Q: What does LC-ωPBE-D3(BJ)/SMD//B3LYP-D4 give for the aqueous SiH(SiH3)(OH)-SiH3 + H3O⁺ reaction (acid hydrolysis of the Si–Si bond in a cluster model of silicon) (extra explicit waters: 3, etchant: 1 M, mechanism: associative) (remark: this method missed its lab check; the change with temperature is unreliable; probably too high, as the hydronium must stay beside the bond)?
A: The log10 of the Eyring rate per bond in s⁻¹ (80 °C, 1 mol/L of etchant) is -13.7 and the log10 of the Eyring rate per bond in s⁻¹ (160 °C, 1 mol/L of etchant) is -10.8.

Q: What does r²SCAN-D4/SMD//B3LYP-D4 give for the aqueous oxidation of the Si-Sn bond of SiH3-SnH3 (a cluster model of SiGeSn) by peracetic acid (3 further explicit waters, etchant at 1 mol/L, one-step oxidation) (remark: this method missed its lab check; the change with temperature is unreliable)?
A: The log10 of the Eyring rate per bond in s⁻¹ (80 °C, 1 mol/L of etchant) is 1.1.

Task: estimate the PBE0-D3(BJ)/SMD//B3LYP-D4 result for the H3O⁺-promoted hydrolysis of the Si–N bond of the Si3N4 model cluster Si(NH2)2(OH)-NH2 in water (extra explicit waters: 3, etchant: 1 M, mechanism: associative) (remark: this method missed its lab check; the change with temperature is unreliable; ωB97M-V's Si-N barriers are far below those from measured etch rates).
Answer: log10 of the Eyring rate per bond in s⁻¹ (80 °C, 1 mol/L of etchant) 8.0 and log10 of the Eyring rate per bond in s⁻¹ (160 °C, 1 mol/L of etchant) 9.2

Task: estimate the LC-ωPBE-D3(BJ)/SMD//B3LYP-D4 result for H3O⁺-mediated Si–O bond hydrolysis in Si(OSiH3)3–OH (SiO2 cluster model) in aqueous solution (extra explicit waters: 3, etchant: 1 M, mechanism: associative) (remark: this method missed its lab check; the change with temperature is unreliable; probably too high, as the hydronium must stay beside the bond).
Answer: log10 of the Eyring rate per bond in s⁻¹ (80 °C, 1 mol/L of etchant) -0.3 and log10 of the Eyring rate per bond in s⁻¹ (160 °C, 1 mol/L of etchant) 0.4

Task: estimate the ωB97M-V/C-PCM//B3LYP-D4 result for the aqueous cleavage of the Si-O bond of Si(OSiH3)3-OH (a cluster model of SiO2) by OH⁻ (extra explicit waters: 3, etchant: 1 M, mechanism: associative) (remark: this method missed its lab check; the change with temperature is unreliable).
Answer: log10 of the Eyring rate per bond in s⁻¹ (80 °C, 1 mol/L of etchant) 3.2

Q: What does PBE0-D3(BJ)/SMD//B3LYP-D4 give for the aqueous cleavage of the Si-O bond of SiH2(OSiH3)-OSiH3 (a cluster model of hydrogen silsesquioxane) by water (3 further explicit waters, in pure water, associative path) (remark: this method missed its lab check; the change with temperature is unreliable)?
A: The log10 of the Eyring rate per bond in s⁻¹ (80 °C, in pure water) is 1.2 and the log10 of the Eyring rate per bond in s⁻¹ (160 °C, in pure water) is 1.8.

Task: estimate the ωB97M-V/C-PCM//B3LYP-D4 result for H3PO4 attack with Si–N bond breaking at the Si(NH2)2-NH site of a Si(NH2)2NH(SiH2NH) ring cluster representing silicon nitride in aqueous medium (extra explicit waters: 3, etchant: 1 M, mechanism: associative) (remark: this method missed its lab check; the change with temperature is unreliable; ωB97M-V's Si-N barriers are far below those from measured etch rates).
Answer: log10 of the Eyring rate per bond in s⁻¹ (80 °C, 1 mol/L of etchant) 8.8 and log10 of the Eyring rate per bond in s⁻¹ (160 °C, 1 mol/L of etchant) 7.6

Task: estimate the r²SCAN-D4/SMD//B3LYP-D4 result for the wet-etch step in which aqueous OH⁻ cleaves Si(OH)3-Cl at the Si-Cl bond (explicit solvation by 3 extra waters, 1 molar etchant, direct channel, not via an adduct) (remark: this method missed its lab check; the change with temperature is unreliable).
Answer: log10 of the Eyring rate per bond in s⁻¹ (80 °C, 1 mol/L of etchant) 6.7

Q: What does LC-ωPBE-D3(BJ)/SMD//B3LYP-D4 give for the Si–O bond-breaking reaction of water with SiF3-OSi(OH)3 (a cluster mimicking SiO2) promoted by F⁻(aq) (extra explicit waters: 3, etchant: 1 M, mechanism: associative) (remark: this method missed its lab check; the change with temperature is unreliable)?
A: The log10 of the Eyring rate per bond in s⁻¹ (80 °C, 1 mol/L of etchant) is 2.0.

Q: What does ωB97M-V/C-PCM//B3LYP-D4 give for F⁻-mediated splitting of Sc(OH)2(H2O)-OSc(OH)2(H2O) (Sc2O3 model cluster) at its Sc–O bond under aqueous conditions (3 added explicit waters, c(etchant) = 1 mol/L, via initial addition of the new group to the metal) (remark: this method missed its lab check; the change with temperature is unreliable; the metal has fewer neighbors than in many solids, so may react far more easily than its film; the metal may hold too few waters; ωB97M-V's barriers on metals are below measured ones; forms with a further bridge, which can be much lower, were left out)?
A: The log10 of the Eyring rate per bond in s⁻¹ (80 °C, 1 mol/L of etchant) is 4.7.

Q: What does PBE0-D3(BJ)/SMD//B3LYP-D4 give for the aqueous cleavage of the Si-O bond of SiF2-O in the ring SiF2O(SiH2O)4 (a cluster model of SiO2) by OH⁻ (3 further explicit waters, etchant at 1 mol/L, associative path) (remark: this method missed its lab check; the change with temperature is unreliable)?
A: The log10 of the Eyring rate per bond in s⁻¹ (80 °C, 1 mol/L of etchant) is 4.5.

Q: What does r²SCAN-D4/SMD//B3LYP-D4 give for the Si etch reaction in which HF(aq) and H3O⁺(aq) cleave the Si-Si bond of the model cluster Si(OH)3-SiH3 (microsolvated by 3 additional H2O, c(preassociated etchant) = 1 mol/L, associative path) (remark: this method missed its lab check; the change with temperature is unreliable)?
A: The log10 of the Eyring rate per bond in s⁻¹ (80 °C, 1 mol/L of preassociated etchant) is -3.3.

Task: estimate the r²SCAN-D4/SMD//B3LYP-D4 result for Si–Si bond rupture in aqueous medium with F⁻ as the etching species (silicon represented by the cluster Si(SiH3)2F–SiH3) (extra explicit waters: 3, etchant: 1 M, mechanism: associative) (remark: this method missed its lab check; the change with temperature is unreliable).
Answer: log10 of the Eyring rate per bond in s⁻¹ (80 °C, 1 mol/L of etchant) 0.7

Q: What does LC-ωPBE-D3(BJ)/SMD//B3LYP-D4 give for HF-mediated Ge–Si bond scission in the SiGe model cluster GeH(OH)2-SiH3 in water (extra explicit waters: 3, etchant: 1 M, mechanism: associative) (remark: this method missed its lab check; the change with temperature is unreliable; ωB97M-V's barriers for Ge and SiGe are far above those from measured etch rates)?
A: The log10 of the Eyring rate per bond in s⁻¹ (80 °C, 1 mol/L of etchant) is -13.6.

Q: What does r²SCAN-D4/SMD//B3LYP-D4 give for oxidation by aqueous H2O2 of the Si–H bond in SiGe modeled as a Si(GeH3)2(OH)–H cluster (stepwise oxidation mechanism, 3 additional explicit waters, etchant concentration 1 mol/L) (remark: this method missed its lab check; the change with temperature is unreliable)?
A: The log10 of the Eyring rate per bond in s⁻¹ (80 °C, 1 mol/L of etchant) is 0.8.

Q: What does LC-ωPBE-D3(BJ)/SMD//B3LYP-D4 give for the aqueous cleavage of the Si-Cl bond of Si(OSiH3)2(OH)-Cl (a cluster model of SiO2 with leftover Cl) by HF (3 further explicit waters, etchant at 1 mol/L, associative path) (remark: this method missed its lab check; the change with temperature is unreliable)?
A: The log10 of the Eyring rate per bond in s⁻¹ (80 °C, 1 mol/L of etchant) is 4.1.